Simulation summary

| formula | space group | system | lab value | theory | remark | result |
|---|---|---|---|---|---|---|
| Bi2Si2O7 | C2/m | - | - | DFT (r2SCAN) | - | unit-cell edge length a 7.094 Å; b-axis length 9.268 Å; c lattice constant 4.714 Å; mass density 6.377 g cm⁻³; mean nearest-neighbour distance 1.750 Å; ∠(a, c) of the conventional cell 99.98 ° |
| CdAl₄P₄Se | #160 | - | - | MACE-MPA-0 (machine-learned potential) | - | lowest ω_opt(Γ) (< 0 if imaginary) 43.57 cm-1 |
| KBiSe₂ | #160 | - | - | MACE-MPA-0+D3(BJ) (machine-learned potential) | - | lowest ω_opt(Γ) (< 0 if imaginary) 71.04 cm-1 |
| Ba2FeLi | R3m | - | - | hybrid DFT (HSE06) | not the ground state; doubtful: the run may have ended in a false, metastable or unconverged electronic or spin state | density of electronic states g(E) within roughly 0.2 eV on either side of the Fermi level 0.713 states/eV per atom; spin polarization near the Fermi level -12.13 % |
| V₈Rh | #139 | uniaxial strain ∥ [001]: -1.2% | - | DFT (PBEsol) | - | atomic volume 12.9 Å³/atom |
| BaSiO₃ | #19 | - | refractive index 1.67 | EV93 | - | one-third of the trace of the high-frequency dielectric tensor 2.912; n∞ (orientational average) 1.707 |
| Ga₅N₂As₃ | #160 | P = 12 GPa | - | SOGGA | without LO-TO splitting | highest phonon wavenumber at q = 0 (without LO–TO splitting) 651 cm-1 |
| Ru₆ZnSi | #123 | - | - | DFT (r2SCAN) | - | density of electronic states g(E) within roughly 0.2 eV on either side of the Fermi level 1.027 states/eV per atom |
| ordered AgIn₀.₅Ga₀.₅ | #123 | constrained to the Mg₂InGa lattice | - | DFT (PBEsol) | doubtful | average Fermi velocity 10.07 10⁵ m/s |
| SnGeSi | #156 | (0001)-plane biaxial strain: +1% | - | hybrid DFT (HSE06) | without LO-TO splitting | highest phonon wavenumber at q = 0 (without LO–TO splitting) 461 cm-1 |
| Li₃TaS₄ | #215 | - | - | hybrid DFT (HSE06) | - | atomic volume 28.2 Å³/atom |
| Ga₂NP | #26 | - | - | DFT (PBEsol) | - | atomic volume 15.3 Å³/atom |